We ran r2SCAN on FrNa2 in No. 74 and found that its net magnetic moment is 0.0 μB per atom. When CsAlGe2Te6 in P1 is calculated with PBE, the net magnetic moment is 0.0 μB per atom. When Y2Rh4PbBi in R-3m is calculated with r2SCAN (remark: the magnetic order is undecided), the net magnetic moment is 0.0 μB per atom. We ran r2SCAN on C15 Al2Sc and found that its net magnetic moment is 0.0 μB per atom.